* SrO₂ (C2/c, no. 15), applied [010]–[001] shear of +0.75%: HSE06 (remark: doubtful: the differences between the cells may be largely numerical noise or rounding) mh* (harmonic average over directions) 1.610 m_0
* CsRbAgP (P2₁/m, no. 11): rSCAN mh* (harmonic average over directions) 1.544 m_0
* Li₂HgSiS₂Se₂ (Ama2, no. 40): r2SCAN (remark: doubtful) mh* (harmonic average over directions) 0.657 m_0
* ordered Hf₀.₇₅Ti₀.₂₅S₂ (R-3m, no. 166): rev-vdW-DF2 mh* (harmonic average over directions) 0.316 m_0
* C₂₂H₁₂N₂O₂S (P-1, no. 2), at 1.5 GPa: rVV10 (remark: doubtful) mh* (harmonic average over directions) 5.505 m_0
* C₁₀H₁₀Br₄N₂Zn (P2₁/c, no. 14): HSE06+D3(BJ) (remark: doubtful) mh* (harmonic average over directions) 9.333 m_0
* CsAlS₂ (C2/c, no. 15): GLLB-SC mh* (harmonic average over directions) 2.342 m_0
* GaAl₅P₄As₂ (Cm, no. 8): r2SCAN+rVV10 mh* (harmonic average over directions) 0.379 m_0